Within PBEsol on HSE06 geometries, the Ru interstitial in 4H-SiC (4H polytype, charge +1, spin 1/2, about Cs symmetry, nucleus: Si with 4 C at 1.88 Å, 3.76 Å from the atom with the most spin) (remark: the isotropic part lacks core polarization) is found to have a Si-29 contact hyperfine constant of -33.8 MHz and an axial spin-dipolar term b of the ²⁹Si A-tensor (A∥ = a_iso + 2b) of -1.53 MHz.

Within HSE06 hybrid DFT, a Si antisite on the Hf site adjacent to a missing O atom in HfSiO4 [I41/amd] (charge +1, spin 1/2, about Cs symmetry, nucleus: Si with 3 O at 1.62 to 1.63 Å, with the most spin) (remark: this charge is never the stable one; the isotropic part lacks core polarization) is found to have a Si-29 contact hyperfine constant of -718 MHz and an axial spin-dipolar term b of the ²⁹Si A-tensor (A∥ = a_iso + 2b) of -49.3 MHz.

Bi on Si's site next to S on Si's site in diamond cubic Si [Fd-3m] (charge 0, spin 1/2, about Cs symmetry, nucleus: Si with 1 S at 2.30 Å and 3 Si at 2.33 to 2.36 Å, 4.0 Å from the atom with the most spin) was studied in HSE06 hybrid DFT (remark: probably depends on the cell's size; the isotropic part lacks core polarization), where its Si-29 contact hyperfine constant equals -17.7 MHz and its axial spin-dipolar term b of the ²⁹Si A-tensor (A∥ = a_iso + 2b) equals -8.19 MHz.

Within r2SCAN on HSE06 geometries, vanadium on the Si site in β-Si3N4 (charge -1, spin 1, about Cs symmetry, nucleus: Si with 4 N at 1.67 to 1.75 Å, 2.96 Å from the atom with the most spin, mean of 2 alike) (remark: the isotropic part lacks core polarization) is found to have a Si-29 contact hyperfine constant of -13.0 MHz and an axial spin-dipolar term b of the ²⁹Si A-tensor (A∥ = a_iso + 2b) of -0.81 MHz.

Within HSE06 hybrid DFT, Hf on the Si site adjacent to S on the O site in quartz (SiO2) [P3221] (charge -1, spin 1/2, about C1 symmetry, nucleus: Si with 4 O at 1.60 to 1.62 Å, 4.89 Å from the atom with the most spin) (remark: this charge is never the stable one; the isotropic part lacks core polarization) is found to have a Si-29 contact hyperfine constant of -39.4 MHz and an axial spin-dipolar term b of the ²⁹Si A-tensor (A∥ = a_iso + 2b) of -1.75 MHz.

Within PBEsol on HSE06 geometries, Co on the Si site in sinoite (Si2N2O) (charge -1, spin 2, about C1 symmetry, nucleus: Si with 1 O at 1.63 Å and 3 N at 1.68 to 1.74 Å, 3.06 Å from the atom with the most spin) (remark: the isotropic part lacks core polarization) is found to have a Si-29 contact hyperfine constant of -3.12 MHz and an axial spin-dipolar term b of the ²⁹Si A-tensor (A∥ = a_iso + 2b) of -0.61 MHz.